crystal	symmetry	theory	result
C<sub>6</sub>H<sub>6</sub>Cl<sub>2</sub>CuN<sub>4</sub>	P-1	r2SCAN+rVV10	magnetic moment per atom 0.05 μB/atom
Pt<sub>4</sub>La<sub>2</sub>LiSi<sub>3</sub>	P-4m2	r²SCAN	occupation n_3p per Si atom 2.9; Si 3p-band center vs. E<sub>F</sub> (occupied states) -3.71 eV
BiI3-type AmI<sub>3</sub>	-	r2SCAN+rVV10	average volume per atom 43.8 Å^3/atom
Ga2SnSe4	Cccm	r2SCAN+rVV10	d<sub>NN</sub>(Ga–Se) 2.40 angstrom; d<sub>NN</sub>(Sn–Se) 3.15 angstrom
Na3Mg2US6	C2/m	r²SCAN	incompressibility 51 GPa
SnPt<sub>2</sub>Hf<sub>2</sub>	P4/mbm	r²SCAN	DOS at the Fermi level 0.37 per eV per atom
W<sub>2</sub>V<sub>2</sub>Nb	R-3m	r²SCAN	imaginary part of the interband dielectric function at 3 eV 18; imaginary part of the interband dielectric function at 5 eV 19
MoSn<sub>2</sub>Sr<sub>3</sub>O<sub>9</sub>	C2/m	r2SCAN+U	DOS effective mass m<sub>d</sub>* of the conduction band 4.2 m_0; N<sub>C</sub> (300 K) 2.2e+20 cm⁻³; energy distance to the next-lowest conduction band with the same spin orientation 0.74 eV; hole effective mass 8.3 m_0; hole DOS mass m<sub>dh</sub> 7.7 m_0; effective density of states in the valence band at 300 K 5.4e+20 cm⁻³
LaBePuN3	P-1	r²SCAN	formation energy -1.39 eV per atom
BiGa<sub>2</sub>Ag<sub>2</sub>	I4/mmm	r²SCAN	absorption cross section per particle volume (C<sub>abs</sub>/V) for a small sphere immersed in water, 400 to 700 nm 9.3 μm²/μm³; absorption cross section per particle volume (C<sub>abs</sub>/V) for a small sphere immersed in water, 700 to 1350 nm 2.8 μm²/μm³
Ta<sub>4</sub>GeC<sub>2</sub>Sb	P-6m2	r²SCAN	bare conduction-electron plasma energy E<sub>p</sub> 4.63 eV; lowest principal unscreened plasma frequency 4.30 eV; lowest volume plasmon energy E<sub>p</sub> 21.12 eV; plasmonic quality factor −ε<sub>1</sub>/ε<sub>2</sub> at 633 nm 0.10; α<sub>s</sub> (opaque sample) 43 %; VLT (10 nm film) 24 %
Zn<sub>5</sub>Rh<sub>6</sub>Hf	Cmmm	r²SCAN	average Bader volume of Hf 11.6 Å3; average Bader volume of Rh 16.8 Å3; average Bader volume of Zn 10.8 Å3